| Formula | Symmetry | System | Method | Remark | Result |
|---|---|---|---|---|---|
| BiSbSeTe$_{2}$ | - | freestanding sheet, in-plane ε$_{xx}$ = ε$_{yy}$ = +0.5% | PET-OMat-S (machine-learned potential) | - | wavenumber of the lowest-lying optical phonon at the Brillouin zone centre (negative if imaginary) 39.16 cm⁻¹ |
| InBNP | P-6m2 | - | LDA | - | wavenumber of the lowest-lying optical phonon at the Brillouin zone centre (negative if imaginary) -441.2 cm⁻¹ |
| ordered In$_{0.6}$Ga$_{0.4}$P | R3m, #160 | - | PET-OMat-S (machine-learned potential) | - | wavenumber of the lowest-lying optical phonon at the Brillouin zone centre (negative if imaginary) 41.34 cm⁻¹ |
| GaIn$_{3}$Se$_{2}$Te$_{2}$ | P3m1, #156 | - | PET-OMAD-S+D3(BJ) (machine-learned potential) | - | wavenumber of the lowest-lying optical phonon at the Brillouin zone centre (negative if imaginary) 13.63 cm⁻¹ |
| Cu-Co-Pt-Ni compound Cu$_{4}$CoPtNi$_{2}$ | P4mm, #99 | - | PET-OMat-S (machine-learned potential) | - | wavenumber of the lowest-lying optical phonon at the Brillouin zone centre (negative if imaginary) 83.57 cm⁻¹ |
| C3Ge3Si4 | Imm2 | - | GFN1-xTB (tight binding) | - | wavenumber of the lowest-lying optical phonon at the Brillouin zone centre (negative if imaginary) -811.3 cm⁻¹ |
| GaSc$_{2}$N$_{3}$ (gallium scandium nitride) | P3m1, #156 | - | PBE | - | wavenumber of the lowest-lying optical phonon at the Brillouin zone centre (negative if imaginary) 73.84 cm⁻¹; orientationally averaged electronic relative permittivity ε$_{r}$,∞ 6.690 |
| cinnabar-type HgO | - | biaxial ε$_{∥}$ = +1.5%, (0001) plane | PBE+D3(BJ) | - | wavenumber of the lowest-lying optical phonon at the Brillouin zone centre (negative if imaginary) 35.70 cm⁻¹ |
| TiMoN$_{2}$ (titanium molybdenum nitride) | R$\bar{3}$m, #166 | - | SevenNet-0 (machine-learned potential) | - | wavenumber of the lowest-lying optical phonon at the Brillouin zone centre (negative if imaginary) 140.3 cm⁻¹ |
| Mo-Rh-Al compound MoRhAl | Pmmm, #47 | - | SevenNet-0 (machine-learned potential) | - | wavenumber of the lowest-lying optical phonon at the Brillouin zone centre (negative if imaginary) -99.49 cm⁻¹ |
| AlGaNSb | Pmm2, #25 | - | SevenNet-0 (machine-learned potential) | doubtful: it relaxed to a cell whose proportions differ from the given one's by over 8% | wavenumber of the lowest-lying optical phonon at the Brillouin zone centre (negative if imaginary) 62.73 cm⁻¹ |
| H$_{2}$SeSi | P4/mmm, #123 | at the lattice parameters of SiTeH$_{2}$ | PBE | - | wavenumber of the lowest-lying optical phonon at the Brillouin zone centre (negative if imaginary) -278.9 cm⁻¹ |
| CuPt-ordered In$_{0.5}$Ga$_{0.5}$Sb | R3m, #160 | 2 GPa | PBEsol | - | wavenumber of the lowest-lying optical phonon at the Brillouin zone centre (negative if imaginary) 28.72 cm⁻¹ |
| AsGaInSb | P3m1, #156 | strained +3% in shear between [0001] and [1$\bar{1}$00] | LDA | - | wavenumber of the lowest-lying optical phonon at the Brillouin zone centre (negative if imaginary) 38.87 cm⁻¹ |
| CaMnF4 | I4/mcm | +2.4% biaxial strain in the (001) plane, other dimensions held | PBE | - | wavenumber of the lowest-lying optical phonon at the Brillouin zone centre (negative if imaginary) -73.48 cm⁻¹ |
| O$_{2}$SeSr$_{3}$ | I4/mmm, #139 | - | MACE-MPA-0 (machine-learned potential) | - | wavenumber of the lowest-lying optical phonon at the Brillouin zone centre (negative if imaginary) -106.1 cm⁻¹ |
| ordered ZnTe$_{0.5}$S$_{0.5}$ | P4/mmm, #123 | - | PBEsol | - | wavenumber of the lowest-lying optical phonon at the Brillouin zone centre (negative if imaginary) -112.8 cm⁻¹ |
| InNPSc | P3m1, #156 | - | PET-OMAD-S (machine-learned potential) | - | wavenumber of the lowest-lying optical phonon at the Brillouin zone centre (negative if imaginary) 87.21 cm⁻¹ |
| ClGeP₂Ta | Ima2 | - | PET-OMAD-S (machine-learned potential) | - | wavenumber of the lowest-lying optical phonon at the Brillouin zone centre (negative if imaginary) -150.3 cm⁻¹ |
| GaAl$_{2}$P$_{3}$ (gallium aluminum phosphide) | P3m1, #156 | at the lattice parameters of GaAl$_{2}$As$_{3}$ | SevenNet-0+D3(BJ) (machine-learned potential) | - | wavenumber of the lowest-lying optical phonon at the Brillouin zone centre (negative if imaginary) 91.63 cm⁻¹ |
| Li-Mg-Sn compound Li$_{2}$MgSn | Fm$\bar{3}$m, #225 | at the lattice parameters of Li$_{2}$MgPb | PBEsol | - | wavenumber of the lowest-lying optical phonon at the Brillouin zone centre (negative if imaginary) 137.6 cm⁻¹ |
| BaCaO₆TiZr | F4̄3m | - | rigid-ion Morse (force field) | - | wavenumber of the lowest-lying optical phonon at the Brillouin zone centre (negative if imaginary) -112.4 cm⁻¹ |
| NaLiI2O6 | Pc | - | MACE-MPA-0 (machine-learned potential) | - | wavenumber of the lowest-lying optical phonon at the Brillouin zone centre (negative if imaginary) 18.99 cm⁻¹ |
| ordered W$_{0.5}$Mo$_{0.5}$ | Cmme, #67 | 3 GPa | EAM (force field) | - | wavenumber of the lowest-lying optical phonon at the Brillouin zone centre (negative if imaginary) 103.0 cm⁻¹ |